formula, symmetry, system, functional, result
tetragonal Co3Mo, "I4/mmm, no. 139", "Co-site Fe (site 1 of 2), 6.67% Fe substitution", PBEsol+DMFT, largest screened d-shell local moment in the paramagnetic phase 1.563 μB; largest instantaneous d-shell moment m_inst 2.235 μB
hexagonal SnPd, "P63/mmc, no. 194", -, PBEsol+DMFT, largest screened d-shell local moment in the paramagnetic phase 0.024 μB; largest instantaneous d-shell moment m_inst 0.712 μB; quasiparticle mass renormalization 1.016
Co2Al3Si, Fd-3m, "neutral C interstitial, 24-atom cell", PBEsol+DMFT, largest screened d-shell local moment in the paramagnetic phase 0.076 μB; largest instantaneous d-shell moment m_inst 1.322 μB
cubic Co4FeTi, "F-43m, no. 216", "Co-site Au, substitution level 1/16", PBEsol+DMFT, largest screened d-shell local moment in the paramagnetic phase 2.541 μB; largest instantaneous d-shell moment m_inst 2.755 μB
RuRh3Al4, Pmmm, "neutral Ru-on-Rh antisite (site 1 of 2), 32-atom cell", PBEsol+DMFT, largest screened d-shell local moment in the paramagnetic phase 0.043 μB; largest instantaneous d-shell moment m_inst 1.358 μB
cubic CrAsTe(001), "P213, no. 198", film thickness 12.5 Å, PBEsol+DMFT, largest screened d-shell local moment in the paramagnetic phase 3.472 μB; largest instantaneous d-shell moment m_inst 3.675 μB
hexagonal RhTiAs, "P-62m, no. 189", -, PBEsol+DMFT, largest screened d-shell local moment in the paramagnetic phase 0.139 μB; largest instantaneous d-shell moment m_inst 1.617 μB; quasiparticle mass renormalization 1.174
orthorhombic AgRuO3, "Pmmm, no. 47", "neutral Ag-site vacancy, 30 atoms/cell", PBEsol+DMFT, largest screened d-shell local moment in the paramagnetic phase 0.541 μB; largest instantaneous d-shell moment m_inst 1.673 μB